Relaxed structures from a DFT study of these cases:
- bis(ethylcyclopentadienyl)ruthenium adsorbed on bare NiSi(010), in the setting Pnma, whose b is the shortest axis
- the reaction Ru(EtCp)2 → Ru(EtCp)* + EtCp* (Ru(EtCp)2 = bis(ethylcyclopentadienyl)ruthenium) on bare NiSi(010), in the setting Pnma, whose b is the shortest axis
- the reaction Ru(EtCp)2 → C14H17Ru* + H* (by C-H scission; Ru(EtCp)2 = bis(ethylcyclopentadienyl)ruthenium) on bare NiSi(010), in the setting Pnma, whose b is the shortest axis

They can include metastable forms and reference structures, such as a clean host or a free molecule. Learned potentials proposed many of the starting structures, and made any amorphous part.

A slab (C14H18Ni40RuSi40), relaxed in r2SCAN+rVV10 with the first 32 atoms held:
113
Lattice="10.1792 0 0 0 11.0949 0 0 0 30" pbc="T T F"
Si 4.181 0.468 6
Si 9.271 0.468 6
Si 1.636 2.305 6
Si 6.726 2.305 6
Ni 5.048 3.819 6
Ni 10.138 3.819 6
Ni 2.504 4.502 6
Ni 7.593 4.502 6
Si 4.181 6.016 6
Si 9.271 6.016 6
Si 1.636 7.853 6
Si 6.726 7.853 6
Ni 5.048 9.367 6
Ni 10.138 9.367 6
Ni 2.504 10.049 6
Ni 7.593 10.049 6
Ni 2.586 1.046 7.674
Ni 7.676 1.046 7.674
Ni 0.041 1.728 7.674
Ni 5.131 1.728 7.674
Si 3.453 3.242 7.674
Si 8.543 3.242 7.674
Si 0.908 5.079 7.674
Si 5.998 5.079 7.674
Ni 2.586 6.593 7.674
Ni 7.676 6.593 7.674
Ni 0.041 7.276 7.674
Ni 5.131 7.276 7.674
Si 3.453 8.79 7.674
Si 8.543 8.79 7.674
Si 0.908 10.626 7.674
Si 5.998 10.626 7.674
Si 4.183 5.835 9.171
Si 9.291 5.871 9.201
Si 1.618 8.019 9.184
Si 6.714 8.034 9.195
Ni 10.13 3.73 9.345
Ni 2.47 4.391 9.348
Si 4.137 0.554 9.405
Si 9.264 0.554 9.409
Si 1.63 2.191 9.432
Si 6.721 2.213 9.412
Ni 5.027 3.718 9.376
Ni 7.577 4.411 9.351
Ni 4.988 9.474 9.396
Ni 10.107 9.457 9.351
Ni 2.464 10.132 9.404
Ni 7.573 10.146 9.373
Ni 2.582 6.59 10.565
Ni 7.685 6.616 10.602
Ni 5.088 7.274 10.609
Ni 0.059 7.266 10.692
Si 0.889 5.12 10.91
Si 5.973 5.195 10.86
Si 8.558 8.714 10.908
Si 3.34 8.722 11.008
Si 8.648 3.31 11.139
Ni 7.642 1.082 11.225
Ni 0.041 1.691 11.182
Ni 5.077 1.672 11.17
Si 3.394 3.276 11.16
Si 0.924 10.473 11.238
Si 6.03 10.57 11.189
Ni 2.525 1.079 11.282
Si 6.692 2.77 12.475
Ni 4.97 4.153 12.487
Ni 2.451 4.919 12.513
Ni 7.564 4.913 12.453
Si 4.259 6.375 12.55
Si 1.72 7.334 12.504
Si 6.778 7.437 12.525
Ni 5.027 8.937 12.48
Si 9.239 0.166 12.606
Ni 10.128 4.108 12.625
Si 9.361 6.312 12.566
Ni 7.566 9.682 12.581
Si 4.051 11.036 12.581
Ni 10.058 8.759 12.738
Si 1.62 2.574 12.863
Ni 2.319 9.595 12.9
Ru 2.75 0.965 14.269
H 5.805 1.138 14.351
H 4.359 3.433 14.406
C 9.604 0.099 14.462
C 9.37 9.683 14.502
C 0.432 9.031 14.756
H 8.424 9.25 14.83
C 4.904 1.312 14.928
C 0.826 0.279 15.014
H 8.854 0.679 15.006
C 4.148 2.519 14.954
C 1.456 10.067 14.971
H 9.948 7.043 15.219
H 4.975 9.565 15.266
H 1.498 7.263 15.364
C 0.535 7.749 15.55
H 2.233 9.796 15.676
C 4.358 0.406 15.891
C 3.118 2.373 15.932
H 0.814 0.822 15.956
H 2.395 3.126 16.207
C 4.888 10.139 16.198
H 6.98 10.716 16.238
C 3.255 1.066 16.489
H 4.181 9.604 16.839
C 6.259 10.2 16.876
C 0.364 8.019 17.048
H 6.635 9.193 17.064
H 2.605 0.624 17.232
H 9.574 8.48 17.251
H 1.138 8.689 17.428
H 0.421 7.086 17.613
H 6.211 10.735 17.826

A slab (C14H18Ni40RuSi40), relaxed in r2SCAN+rVV10 with the first 32 atoms held:
113
Lattice="10.1792 0 0 0 11.0949 0 0 0 30" pbc="T T F"
Si 4.181 0.468 6
Si 9.271 0.468 6
Si 1.636 2.305 6
Si 6.726 2.305 6
Ni 5.048 3.819 6
Ni 10.138 3.819 6
Ni 2.504 4.502 6
Ni 7.593 4.502 6
Si 4.181 6.016 6
Si 9.271 6.016 6
Si 1.636 7.853 6
Si 6.726 7.853 6
Ni 5.048 9.367 6
Ni 10.138 9.367 6
Ni 2.504 10.049 6
Ni 7.593 10.049 6
Ni 2.586 1.046 7.674
Ni 7.676 1.046 7.674
Ni 0.041 1.728 7.674
Ni 5.131 1.728 7.674
Si 3.453 3.242 7.674
Si 8.543 3.242 7.674
Si 0.908 5.079 7.674
Si 5.998 5.079 7.674
Ni 2.586 6.593 7.674
Ni 7.676 6.593 7.674
Ni 0.041 7.276 7.674
Ni 5.131 7.276 7.674
Si 3.453 8.79 7.674
Si 8.543 8.79 7.674
Si 0.908 10.626 7.674
Si 5.998 10.626 7.674
Si 4.183 5.827 9.177
Si 9.278 5.869 9.2
Si 1.605 8.024 9.188
Si 6.738 8.028 9.194
Ni 7.57 4.417 9.333
Si 4.168 0.563 9.417
Si 9.248 0.582 9.42
Si 1.611 2.199 9.419
Si 6.731 2.205 9.428
Ni 5.036 3.709 9.361
Ni 10.118 3.733 9.364
Ni 2.468 4.388 9.363
Ni 5.033 9.475 9.393
Ni 10.079 9.473 9.368
Ni 2.473 10.144 9.382
Ni 7.579 10.149 9.358
Ni 2.574 6.587 10.581
Ni 7.677 6.614 10.62
Ni 5.135 7.24 10.596
Ni 0.01 7.288 10.672
Si 5.989 5.14 10.896
Si 0.857 5.167 10.91
Si 3.419 8.671 10.871
Si 8.462 8.752 10.99
Ni 2.523 1.078 11.231
Ni 5.118 1.665 11.23
Ni 10.17 1.688 11.243
Si 3.511 3.294 11.16
Si 8.574 3.344 11.153
Si 6.2 10.499 11.231
Si 0.852 10.556 11.175
Ni 7.676 1.128 11.267
Ni 5.012 8.912 12.45
Ni 2.469 4.93 12.485
Ni 7.556 4.953 12.535
Si 4.258 6.391 12.542
Si 1.708 7.445 12.513
Ni 2.416 9.684 12.525
Si 4.138 11.069 12.46
Si 1.585 2.771 12.575
Si 6.692 2.763 12.627
Ni 4.985 4.182 12.598
Ni 10.059 4.186 12.614
Si 9.37 6.405 12.623
Si 6.756 7.351 12.563
Ni 10.049 8.899 12.619
Si 9.245 0.109 12.773
Ni 7.54 9.532 12.883
H 6.388 10.182 14.08
H 2.051 10.116 14.541
H 7.477 1.377 14.739
Ru 9.285 10.325 14.907
H 1.843 1.593 15.022
C 7.071 10.27 14.97
H 4.303 8.577 15.126
H 9.713 2.505 15.329
C 1.257 10.06 15.283
C 7.462 0.506 15.386
H 6.591 7.572 15.44
H 0.751 7.877 15.351
C 0.594 8.875 15.731
C 0.787 0.078 16.043
C 1.318 1.471 15.978
C 0.272 2.567 16.133
H 0.74 3.552 16.091
H 4.241 7.108 16.103
C 4.606 8.138 16.081
C 6.134 8.174 16.23
C 6.644 9.569 16.165
C 7.202 0.591 16.785
H 2.087 1.581 16.754
C 9.937 9.235 16.826
H 4.121 8.702 16.881
C 10.034 10.633 16.999
H 9.921 2.485 17.085
H 6.411 7.722 17.188
C 6.717 10.464 17.242
H 7.37 1.474 17.389
H 9.298 8.568 17.385
H 9.494 0.114 17.733
H 6.499 10.211 18.272

A slab (C14H18Ni40RuSi40), relaxed in r2SCAN+rVV10 with the first 32 atoms held:
113
Lattice="10.1792 0 0 0 11.0949 0 0 0 30" pbc="T T F"
Si 4.181 0.468 6
Si 9.271 0.468 6
Si 1.636 2.305 6
Si 6.726 2.305 6
Ni 5.048 3.819 6
Ni 10.138 3.819 6
Ni 2.504 4.502 6
Ni 7.593 4.502 6
Si 4.181 6.016 6
Si 9.271 6.016 6
Si 1.636 7.853 6
Si 6.726 7.853 6
Ni 5.048 9.367 6
Ni 10.138 9.367 6
Ni 2.504 10.049 6
Ni 7.593 10.049 6
Ni 2.586 1.046 7.674
Ni 7.676 1.046 7.674
Ni 0.041 1.728 7.674
Ni 5.131 1.728 7.674
Si 3.453 3.242 7.674
Si 8.543 3.242 7.674
Si 0.908 5.079 7.674
Si 5.998 5.079 7.674
Ni 2.586 6.593 7.674
Ni 7.676 6.593 7.674
Ni 0.041 7.276 7.674
Ni 5.131 7.276 7.674
Si 3.453 8.79 7.674
Si 8.543 8.79 7.674
Si 0.908 10.626 7.674
Si 5.998 10.626 7.674
Si 4.151 5.849 9.192
Si 9.284 5.845 9.197
Si 1.644 7.999 9.204
Si 6.729 8.037 9.181
Ni 10.115 9.45 9.337
Si 4.158 0.573 9.422
Si 9.272 0.564 9.426
Si 1.615 2.193 9.419
Si 6.71 2.212 9.416
Ni 5.018 3.727 9.384
Ni 10.126 3.722 9.352
Ni 2.447 4.397 9.369
Ni 7.577 4.398 9.385
Ni 5.012 9.476 9.353
Ni 2.484 10.135 9.358
Ni 7.576 10.157 9.37
Ni 7.683 6.627 10.606
Ni 0.044 7.255 10.63
Ni 5.119 7.284 10.588
Ni 2.557 6.584 10.677
Si 5.968 5.199 10.872
Si 3.411 8.717 10.915
Si 8.532 8.724 10.901
Si 0.831 5.12 10.985
Ni 2.543 1.08 11.236
Ni 7.652 1.102 11.226
Ni 5.065 1.689 11.24
Si 3.4 3.308 11.174
Si 8.731 3.367 11.211
Si 0.948 10.526 11.154
Si 6.02 10.575 11.164
Ni 0.04 1.648 11.255
Si 6.68 2.797 12.457
Ni 4.962 4.183 12.522
Ni 7.554 4.955 12.457
Si 4.252 6.421 12.511
Ni 5.008 8.939 12.507
Ni 10.1 8.921 12.535
Si 9.23 0.012 12.608
Ni 2.419 4.96 12.618
Si 9.307 6.507 12.58
Si 1.745 7.483 12.619
Si 6.801 7.475 12.558
Ni 2.433 9.696 12.618
Ni 7.519 9.694 12.585
Si 4.134 0.029 12.659
Si 1.614 2.648 12.761
Ni 10.086 4.313 12.857
H 8.927 3.573 13.974
H 4.533 3.338 14.547
H 10.065 1.349 14.725
Ru 1.62 3.527 14.891
C 9.591 3.547 14.882
H 3.581 5.795 15.155
C 3.777 3.575 15.291
C 9.986 2.232 15.351
C 3.275 4.87 15.616
H 0.669 6.684 15.701
C 9.079 4.245 16.036
H 8.743 5.274 16.024
C 3.135 2.63 16.142
H 2.173 7.518 16.071
H 9.801 10.473 16.125
H 3.313 1.566 16.16
H 1.234 0.005 16.444
C 1.301 7.036 16.519
C 9.661 2.159 16.736
C 2.379 4.757 16.724
C 0.278 10.852 16.911
C 2.28 3.379 17.025
C 9.116 3.398 17.133
H 0.753 7.798 17.074
C 1.698 5.882 17.432
C 9.852 0.967 17.609
H 0.449 10.045 17.624
H 1.654 2.962 17.798
H 0.817 5.487 17.946
H 8.883 0.7 18.049
H 8.834 3.656 18.146
H 2.371 6.251 18.217
H 0.295 1.251 18.47

A slab (C14H18Ni40RuSi40), relaxed in r2SCAN+rVV10 with the first 32 atoms held:
113
Lattice="10.1792 0 0 0 11.0949 0 0 0 30" pbc="T T F"
Si 4.181 0.468 6
Si 9.271 0.468 6
Si 1.636 2.305 6
Si 6.726 2.305 6
Ni 5.048 3.819 6
Ni 10.138 3.819 6
Ni 2.504 4.502 6
Ni 7.593 4.502 6
Si 4.181 6.016 6
Si 9.271 6.016 6
Si 1.636 7.853 6
Si 6.726 7.853 6
Ni 5.048 9.367 6
Ni 10.138 9.367 6
Ni 2.504 10.049 6
Ni 7.593 10.049 6
Ni 2.586 1.046 7.674
Ni 7.676 1.046 7.674
Ni 0.041 1.728 7.674
Ni 5.131 1.728 7.674
Si 3.453 3.242 7.674
Si 8.543 3.242 7.674
Si 0.908 5.079 7.674
Si 5.998 5.079 7.674
Ni 2.586 6.593 7.674
Ni 7.676 6.593 7.674
Ni 0.041 7.276 7.674
Ni 5.131 7.276 7.674
Si 3.453 8.79 7.674
Si 8.543 8.79 7.674
Si 0.908 10.626 7.674
Si 5.998 10.626 7.674
Si 4.156 5.833 9.181
Si 9.274 5.83 9.184
Si 1.64 8.019 9.188
Si 6.728 8.045 9.173
Si 4.16 0.585 9.426
Si 9.27 0.579 9.429
Si 1.618 2.187 9.43
Si 6.708 2.205 9.42
Ni 5.018 3.717 9.377
Ni 10.12 3.711 9.35
Ni 2.455 4.385 9.38
Ni 7.568 4.387 9.388
Ni 5.012 9.483 9.358
Ni 10.112 9.465 9.352
Ni 2.485 10.15 9.363
Ni 7.578 10.163 9.371
Ni 2.557 6.591 10.634
Ni 7.67 6.616 10.586
Ni 0.04 7.251 10.597
Ni 5.119 7.275 10.562
Si 0.841 5.124 10.946
Si 5.953 5.182 10.884
Si 3.405 8.703 10.9
Si 8.518 8.705 10.891
Ni 7.643 1.115 11.242
Si 3.437 3.322 11.204
Si 8.705 3.366 11.225
Si 0.968 10.534 11.164
Si 6.043 10.565 11.165
Ni 2.542 1.104 11.273
Ni 0.03 1.658 11.271
Ni 5.074 1.688 11.253
Si 6.683 2.812 12.512
Ni 7.552 4.973 12.472
Si 4.233 6.462 12.495
Si 9.31 6.496 12.541
Ni 5.011 8.909 12.487
Ni 10.104 8.903 12.506
Ni 4.975 4.228 12.594
Ni 2.431 4.982 12.574
Si 1.73 7.438 12.611
Si 6.794 7.433 12.558
Ni 2.427 9.652 12.623
Ni 7.514 9.653 12.597
Si 4.129 11.068 12.595
Si 9.215 11.071 12.557
Si 1.563 2.695 12.77
Ni 10.098 4.294 12.779
H 3.832 1.92 14.272
H 8.893 4.005 14.548
H 4.226 4.59 14.518
H 9.131 1.344 14.759
Ru 1.726 3.615 14.907
H 1.215 0.338 15.214
C 3.636 2.501 15.166
C 9.741 3.959 15.23
C 3.938 3.894 15.309
H 0.174 6.103 15.471
H 5.069 6.578 15.465
C 9.591 1.404 15.755
C 0.272 5.074 15.783
H 10.089 10.395 15.801
C 0.403 0.263 15.942
C 10.171 2.767 15.919
H 3.388 6.702 15.967
C 4.416 6.65 16.338
H 8.762 1.298 16.466
C 3.765 1.93 16.482
H 3.575 0.891 16.718
C 4.246 4.143 16.681
H 4.647 7.588 16.843
H 0.843 0.277 16.942
C 0.912 3.191 16.938
C 1.069 4.593 16.86
C 4.613 5.462 17.269
C 4.15 2.919 17.376
H 1.725 5.192 17.473
H 1.413 2.542 17.637
H 5.665 5.414 17.582
H 4.055 5.605 18.204
H 4.268 2.801 18.446

A slab (C14H18Ni40RuSi40), relaxed in r2SCAN+rVV10 with the first 32 atoms held:
113
Lattice="10.1792 0 0 0 11.0949 0 0 0 30" pbc="T T F"
Si 4.181 0.468 6
Si 9.271 0.468 6
Si 1.636 2.305 6
Si 6.726 2.305 6
Ni 5.048 3.819 6
Ni 10.138 3.819 6
Ni 2.504 4.502 6
Ni 7.593 4.502 6
Si 4.181 6.016 6
Si 9.271 6.016 6
Si 1.636 7.853 6
Si 6.726 7.853 6
Ni 5.048 9.367 6
Ni 10.138 9.367 6
Ni 2.504 10.049 6
Ni 7.593 10.049 6
Ni 2.586 1.046 7.674
Ni 7.676 1.046 7.674
Ni 0.041 1.728 7.674
Ni 5.131 1.728 7.674
Si 3.453 3.242 7.674
Si 8.543 3.242 7.674
Si 0.908 5.079 7.674
Si 5.998 5.079 7.674
Ni 2.586 6.593 7.674
Ni 7.676 6.593 7.674
Ni 0.041 7.276 7.674
Ni 5.131 7.276 7.674
Si 3.453 8.79 7.674
Si 8.543 8.79 7.674
Si 0.908 10.626 7.674
Si 5.998 10.626 7.674
Si 4.192 5.839 9.191
Si 9.241 5.839 9.188
Si 1.639 8.043 9.177
Si 6.735 8.008 9.194
Ni 5.022 9.454 9.329
Si 4.18 0.565 9.419
Si 9.245 0.577 9.423
Si 1.623 2.209 9.421
Si 6.705 2.186 9.424
Ni 5.035 3.72 9.352
Ni 10.106 3.72 9.386
Ni 2.486 4.398 9.381
Ni 7.538 4.384 9.383
Ni 10.102 9.481 9.364
Ni 7.571 10.143 9.377
Ni 2.487 10.159 9.358
Ni 2.592 6.633 10.597
Ni 0.032 7.275 10.579
Ni 5.133 7.261 10.603
Ni 7.645 6.581 10.66
Si 0.881 5.197 10.867
Si 3.446 8.737 10.9
Si 8.496 8.693 10.905
Si 5.926 5.123 10.979
Ni 2.57 1.107 11.233
Ni 10.161 1.691 11.234
Si 8.497 3.312 11.206
Si 3.618 3.356 11.206
Si 6 10.53 11.158
Si 0.976 10.564 11.167
Ni 7.61 1.092 11.273
Ni 5.108 1.642 11.252
Si 1.599 2.798 12.491
Ni 10.066 4.201 12.534
Ni 2.47 4.965 12.452
Si 9.327 6.429 12.512
Si 4.214 6.531 12.537
Ni 5.011 8.91 12.544
Ni 10.104 8.92 12.487
Ni 7.512 4.97 12.628
Si 1.715 7.459 12.563
Si 6.824 7.452 12.624
Ni 2.446 9.676 12.611
Ni 7.504 9.677 12.591
Si 9.22 11.073 12.558
Si 4.146 0.02 12.679
Si 6.614 2.693 12.727
Ni 4.992 4.298 12.831
H 9.342 2.524 14.147
H 3.841 4.187 14.165
H 9.819 5.182 14.904
H 7.596 0.658 15.014
C 8.714 2.604 15.025
Ru 6.669 3.41 14.965
C 4.567 3.982 14.998
C 7.783 1.616 15.476
H 3.904 1.919 15.492
H 5.299 6.021 15.541
C 4.301 2.863 15.843
C 5.124 4.997 15.845
C 8.68 3.714 15.924
C 9.613 4.876 15.934
H 1.249 3.694 16.099
H 9.139 5.73 16.426
C 0.759 4.521 16.617
H 1.44 5.374 16.592
C 7.213 2.094 16.698
C 7.759 3.363 16.966
C 4.426 3.283 17.199
C 4.931 4.571 17.214
H 6.471 1.583 17.289
H 0.61 4.227 17.658
H 7.503 3.998 17.8
H 4.255 2.655 18.062
H 6.246 5.849 18.28
C 5.241 5.424 18.397
H 4.573 6.294 18.378
C 5.118 4.718 19.74
H 5.806 3.873 19.809
H 4.107 4.333 19.887
H 5.338 5.4 20.562

A slab (C14H18Ni40RuSi40), relaxed in r2SCAN+rVV10 with the first 32 atoms held:
113
Lattice="10.1792 0 0 0 11.0949 0 0 0 30" pbc="T T F"
Si 4.181 0.468 6
Si 9.271 0.468 6
Si 1.636 2.305 6
Si 6.726 2.305 6
Ni 5.048 3.819 6
Ni 10.138 3.819 6
Ni 2.504 4.502 6
Ni 7.593 4.502 6
Si 4.181 6.016 6
Si 9.271 6.016 6
Si 1.636 7.853 6
Si 6.726 7.853 6
Ni 5.048 9.367 6
Ni 10.138 9.367 6
Ni 2.504 10.049 6
Ni 7.593 10.049 6
Ni 2.586 1.046 7.674
Ni 7.676 1.046 7.674
Ni 0.041 1.728 7.674
Ni 5.131 1.728 7.674
Si 3.453 3.242 7.674
Si 8.543 3.242 7.674
Si 0.908 5.079 7.674
Si 5.998 5.079 7.674
Ni 2.586 6.593 7.674
Ni 7.676 6.593 7.674
Ni 0.041 7.276 7.674
Ni 5.131 7.276 7.674
Si 3.453 8.79 7.674
Si 8.543 8.79 7.674
Si 0.908 10.626 7.674
Si 5.998 10.626 7.674
Si 4.156 5.834 9.182
Si 9.275 5.83 9.184
Si 1.641 8.017 9.188
Si 6.727 8.045 9.172
Ni 10.112 9.465 9.349
Si 4.16 0.585 9.426
Si 9.27 0.578 9.429
Si 1.618 2.188 9.43
Si 6.708 2.205 9.42
Ni 5.018 3.717 9.377
Ni 10.12 3.712 9.351
Ni 2.454 4.385 9.378
Ni 7.569 4.387 9.389
Ni 5.012 9.484 9.359
Ni 2.485 10.149 9.364
Ni 7.578 10.163 9.37
Ni 2.558 6.59 10.637
Ni 7.67 6.617 10.585
Ni 0.04 7.252 10.595
Ni 5.119 7.275 10.564
Si 0.842 5.125 10.948
Si 5.953 5.183 10.882
Si 3.405 8.702 10.9
Si 8.519 8.707 10.89
Ni 7.645 1.115 11.241
Si 3.431 3.321 11.203
Si 8.708 3.367 11.227
Si 0.963 10.534 11.161
Si 6.046 10.565 11.166
Ni 2.54 1.103 11.272
Ni 0.03 1.657 11.271
Ni 5.073 1.689 11.253
Si 6.685 2.812 12.51
Ni 7.551 4.974 12.471
Si 4.235 6.458 12.501
Si 9.308 6.502 12.539
Ni 5.011 8.909 12.488
Ni 10.103 8.904 12.508
Ni 4.974 4.224 12.588
Ni 2.431 4.982 12.581
Si 1.731 7.44 12.611
Si 6.793 7.434 12.556
Ni 2.425 9.655 12.619
Ni 7.516 9.653 12.597
Si 4.129 11.068 12.589
Si 9.215 11.073 12.565
Si 1.559 2.692 12.773
Ni 10.098 4.301 12.782
H 3.813 1.882 14.272
H 4.267 4.541 14.529
H 8.909 4.087 14.553
H 9.089 1.419 14.757
Ru 1.734 3.61 14.907
C 3.619 2.464 15.166
C 9.76 4.018 15.231
H 1.126 0.342 15.282
C 3.96 3.848 15.315
H 0.259 6.144 15.462
H 5.198 6.482 15.479
C 9.526 1.474 15.762
C 0.326 5.114 15.779
H 9.947 10.449 15.838
C 10.152 2.817 15.925
C 0.291 0.301 15.987
H 3.519 6.671 15.968
C 4.541 6.58 16.346
H 8.677 1.409 16.455
C 3.724 1.886 16.482
H 3.498 0.853 16.715
C 4.274 4.082 16.688
C 0.903 3.216 16.943
C 1.106 4.611 16.858
H 4.805 7.509 16.853
H 0.701 0.306 17
C 4.684 5.386 17.28
C 4.137 2.859 17.379
H 1.781 5.191 17.469
H 1.384 2.555 17.645
H 5.73 5.3 17.606
H 4.121 5.551 18.208
H 4.25 2.734 18.448

A slab (C14H18Ni40RuSi40), relaxed in r2SCAN+rVV10 with the first 32 atoms held:
113
Lattice="10.1792 0 0 0 11.0949 0 0 0 30" pbc="T T F"
Si 4.181 0.468 6
Si 9.271 0.468 6
Si 1.636 2.305 6
Si 6.726 2.305 6
Ni 5.048 3.819 6
Ni 10.138 3.819 6
Ni 2.504 4.502 6
Ni 7.593 4.502 6
Si 4.181 6.016 6
Si 9.271 6.016 6
Si 1.636 7.853 6
Si 6.726 7.853 6
Ni 5.048 9.367 6
Ni 10.138 9.367 6
Ni 2.504 10.049 6
Ni 7.593 10.049 6
Ni 2.586 1.046 7.674
Ni 7.676 1.046 7.674
Ni 0.041 1.728 7.674
Ni 5.131 1.728 7.674
Si 3.453 3.242 7.674
Si 8.543 3.242 7.674
Si 0.908 5.079 7.674
Si 5.998 5.079 7.674
Ni 2.586 6.593 7.674
Ni 7.676 6.593 7.674
Ni 0.041 7.276 7.674
Ni 5.131 7.276 7.674
Si 3.453 8.79 7.674
Si 8.543 8.79 7.674
Si 0.908 10.626 7.674
Si 5.998 10.626 7.674
Si 4.201 5.845 9.185
Si 9.266 5.889 9.214
Si 1.618 8.013 9.189
Si 6.719 7.994 9.22
Ni 5.035 3.725 9.34
Ni 10.132 3.744 9.344
Si 4.138 0.529 9.374
Si 9.264 0.547 9.404
Si 1.643 2.22 9.419
Si 6.735 2.216 9.4
Ni 2.48 4.413 9.35
Ni 7.562 4.411 9.376
Ni 4.996 9.444 9.389
Ni 10.112 9.454 9.358
Ni 2.465 10.129 9.407
Ni 7.582 10.126 9.376
Ni 2.59 6.598 10.571
Ni 7.659 6.584 10.684
Ni 5.102 7.249 10.669
Ni 0.059 7.264 10.719
Si 0.878 5.134 10.913
Si 5.906 5.127 10.944
Si 8.566 8.706 10.916
Si 3.358 8.733 11.019
Ni 5.1 1.67 11.093
Si 8.683 3.346 11.139
Ni 2.563 1.123 11.249
Ni 7.668 1.065 11.235
Ni 0.046 1.699 11.166
Si 3.494 3.341 11.166
Si 0.969 10.507 11.231
Si 6.017 10.577 11.156
Si 6.703 2.751 12.352
Ni 2.449 4.923 12.492
Si 1.709 7.374 12.48
Si 6.859 7.564 12.547
Ni 5.04 8.952 12.497
Ni 7.581 9.769 12.53
Si 9.297 0.173 12.643
Ni 7.508 4.887 12.571
Si 4.207 6.364 12.553
Si 9.328 6.351 12.628
Si 4.077 11.06 12.567
Si 1.604 2.631 12.747
Ni 10.107 4.156 12.651
Ni 10.079 8.855 12.717
Ni 5.007 4.091 12.848
Ni 2.36 9.608 12.939
H 6.247 4.844 13.644
Ru 2.877 1.189 14.169
H 5.905 1.2 14.317
C 4.412 2.886 14.292
C 9.777 0.147 14.493
C 9.751 9.717 14.558
C 5.018 1.654 14.745
C 0.903 9.245 14.781
C 0.976 0.527 15.014
H 8.895 9.187 14.965
C 1.768 10.41 15.041
H 8.978 0.621 15.069
C 3.322 3.095 15.217
H 2.655 3.946 15.199
H 0.552 7.162 15.184
H 4.881 9.534 15.269
H 2.22 7.659 15.4
H 6.415 10.346 15.535
C 1.183 7.973 15.556
H 2.533 10.233 15.789
H 0.932 1.152 15.899
C 4.376 1.159 15.923
C 5.516 9.98 16.039
C 3.309 2.057 16.195
H 5.821 9.192 16.73
C 4.795 0.006 16.776
H 2.618 1.963 17.022
C 0.918 8.173 17.051
H 10.059 8.464 17.227
H 3.921 10.708 17.308
H 1.559 8.948 17.475
H 5.45 0.407 17.562
H 1.106 7.246 17.595

A slab (C14H18Ni40RuSi40), relaxed in r2SCAN+rVV10 with the first 32 atoms held:
113
Lattice="10.1792 0 0 0 11.0949 0 0 0 30" pbc="T T F"
Si 4.181 0.468 6
Si 9.271 0.468 6
Si 1.636 2.305 6
Si 6.726 2.305 6
Ni 5.048 3.819 6
Ni 10.138 3.819 6
Ni 2.504 4.502 6
Ni 7.593 4.502 6
Si 4.181 6.016 6
Si 9.271 6.016 6
Si 1.636 7.853 6
Si 6.726 7.853 6
Ni 5.048 9.367 6
Ni 10.138 9.367 6
Ni 2.504 10.049 6
Ni 7.593 10.049 6
Ni 2.586 1.046 7.674
Ni 7.676 1.046 7.674
Ni 0.041 1.728 7.674
Ni 5.131 1.728 7.674
Si 3.453 3.242 7.674
Si 8.543 3.242 7.674
Si 0.908 5.079 7.674
Si 5.998 5.079 7.674
Ni 2.586 6.593 7.674
Ni 7.676 6.593 7.674
Ni 0.041 7.276 7.674
Ni 5.131 7.276 7.674
Si 3.453 8.79 7.674
Si 8.543 8.79 7.674
Si 0.908 10.626 7.674
Si 5.998 10.626 7.674
Si 4.189 5.847 9.183
Si 9.295 5.882 9.21
Si 1.616 8.011 9.186
Si 6.72 8.028 9.2
Ni 10.136 3.743 9.341
Ni 2.475 4.395 9.35
Ni 7.576 4.428 9.338
Si 9.259 0.539 9.384
Si 4.139 0.55 9.413
Si 1.641 2.205 9.418
Si 6.711 2.242 9.387
Ni 5.017 3.728 9.381
Ni 10.093 9.45 9.352
Ni 5.008 9.478 9.412
Ni 2.471 10.126 9.389
Ni 7.569 10.138 9.378
Ni 2.586 6.582 10.577
Ni 7.685 6.615 10.609
Ni 5.111 7.271 10.636
Ni 0.058 7.277 10.704
Si 0.893 5.127 10.917
Si 5.982 5.181 10.882
Si 3.366 8.704 10.972
Si 8.559 8.735 10.981
Ni 0.032 1.718 11.104
Si 8.629 3.326 11.131
Ni 7.621 1.121 11.17
Ni 5.074 1.674 11.176
Si 3.388 3.268 11.176
Si 0.91 10.468 11.219
Si 6.081 10.551 11.243
Ni 2.515 1.068 11.256
Si 9.206 0.241 12.524
Si 6.68 2.769 12.501
Ni 4.961 4.152 12.511
Ni 2.45 4.899 12.524
Ni 7.58 4.913 12.47
Si 1.755 7.36 12.533
Si 6.798 7.5 12.502
Ni 5.013 8.955 12.497
Ni 10.133 4.097 12.613
Si 9.391 6.315 12.577
Si 4.246 6.367 12.565
Si 4.061 11.088 12.597
Ni 7.635 9.711 12.739
Ni 10.128 8.762 12.805
Ni 2.361 9.613 12.768
Si 1.604 2.535 12.876
Ru 2.615 0.838 14.228
C 9.505 0.401 14.35
H 5.669 1.181 14.447
C 8.527 10.348 14.607
H 9.206 1.376 14.738
C 0.527 9.501 14.694
H 4.086 3.334 14.777
C 9.319 9.164 14.836
C 0.702 11 14.775
C 4.736 1.202 14.999
H 8.026 7.451 15.031
H 5.469 9.658 15.067
H 7.595 10.503 15.148
C 3.92 2.35 15.198
H 1.265 8.858 15.158
H 0.24 6.582 15.304
H 3.327 8.52 15.437
C 8.784 7.985 15.611
C 4.229 0.115 15.799
H 0.764 0.112 15.855
C 4.9 9.888 15.978
C 2.877 1.982 16.105
C 9.832 7.007 16.122
C 3.978 8.719 16.291
C 3.076 0.608 16.45
H 2.102 2.632 16.481
H 4.56 7.815 16.476
H 8.243 8.411 16.468
H 9.35 6.179 16.643
H 0.343 7.488 16.819
H 5.642 9.999 16.782
H 2.443 0.032 17.108
H 3.358 8.906 17.17
